First-principles data

TM run on tetragonal Au4Ag2ZnCd (I4/mmm, #139) (remark: doubtful: the cell and its end members may not have kept one structure) finished: Au2AgZn–Au2AgCd mixing energy (P4/mmm endmembers as reference) = 20.91 meV atom⁻¹